First-principles data

cubic perovskite CaMoO3 (Pm-3m) by PET-OMAD-S (machine-learned potential) => minimum optical phonon frequency ω_min at the Γ point (imaginary modes negative) -82.23 cm-1
InGaTe2 (No. 160) by PBE+D3(BJ) => minimum optical phonon frequency ω_min at the Γ point (imaginary modes negative) 38.15 cm-1